r2SCAN meta-GGA run on ruthenium copper sulfide RuCu₃S₄ [I4̄2m], S_Ru[0], 32-atom supercell, elemental reference states finished: defect formation energy = 2.45 eV
r²SCAN+D3(BJ)-ATM run on Pt₃SSe₃Te₂ [Cm], Se_Te[0] (site 1 of 2), 27-atom supercell, elemental reference states (remark: doubtful: it includes the strain energy of another functional's geometry) finished: defect formation energy = -0.02 eV
DFT (PBEsol) run on lanthanum palladium copper germanide La₂PdCuGe₂ [P6̄m2], v_Ge[0] (next to 3 Pd), 24-atom supercell, elemental reference states (remark: doubtful: the cell's symmetry or starting geometry may have kept it from a lower structure) finished: defect formation energy = 2.51 eV
r2SCAN meta-GGA run on Nb₃Ru₇Ir₂ intermetallic [P4̄m2], v_Ru[0] (site 1 of 4), 48-atom supercell, elemental reference states finished: defect formation energy = 2.42 eV
DFT-LDA run on ordered SnSe₀.₂₅Te₀.₇₅ [Cmmm], v_Se[0], 32-atom supercell, elemental reference states finished: defect formation energy = 2.32 eV
r2SCAN meta-GGA run on Ta₃Mo intermetallic [Fm3̄m], v_Ta[0] (next to 8 Ta), 32-atom supercell, Ta-rich conditions finished: defect formation energy = 2.61 eV
HSE06 hybrid DFT run on Pb2SeTe [Pmm2], neutral Te vacancy, 32-atom cell, from the pure elements (remark: doubtful: it includes the strain energy of another functional's geometry) finished: defect formation energy = 2.20 eV
r2SCAN meta-GGA run on barium scandium gold sulfide BaScAuS₃ [P2₁/m], v_S[0] (next to 1 Au and 2 Sc), 48-atom supercell, elemental reference states finished: defect formation energy = 1.40 eV
BEEF-vdW run on Mn3AgN [P-4m2], neutral N-on-Ag antisite, 30-atom cell, from the pure elements (remark: doubtful: it includes the strain energy of another functional's geometry) finished: defect formation energy = 0.64 eV
r²SCAN+SOC run on TaPdZn₂ intermetallic [P4/mmm], Pd_Ta[0], 32-atom supercell, elemental reference states finished: defect formation energy = -0.30 eV
HSE06 hybrid DFT run on Mg2MnGaN4 [Pmn21], neutral N vacancy (site 2 of 3), 32-atom cell, from the pure elements (remark: doubtful: it includes the strain energy of another functional's geometry) finished: defect formation energy = 1.42 eV
r²SCAN+D4 run on cesium lithium magnesium sulfide CsLiMgS₂ [I4̄m2], v_Li[0], 25-atom supercell, elemental reference states finished: defect formation energy = 3.83 eV
BEEF-vdW run on V₃PdCu intermetallic [I4mm], Va_Pd[0], 25-atom supercell, elemental reference states (remark: doubtful: it includes the strain energy of another functional's geometry) finished: defect formation energy = 1.66 eV
optB88-vdW run on Y₃RhAl₃Sn₂ intermetallic [P31m], Yᵢ[0], 27-atom supercell, elemental reference states (remark: doubtful: it includes the strain energy of another functional's geometry) finished: defect formation energy = 3.38 eV
HSE06 hybrid DFT run on TiV₂Sn intermetallic [P4₂/mmc], Va_Ti[0], 32-atom supercell, elemental reference states (remark: doubtful: it includes the strain energy of another functional's geometry) finished: defect formation energy = 1.04 eV
HSE06 hybrid DFT run on PbGe₂Br₆ [R3̄m], v_Ge[0], 36-atom supercell, elemental reference states (remark: doubtful: it includes the strain energy of another functional's geometry) finished: defect formation energy = 2.41 eV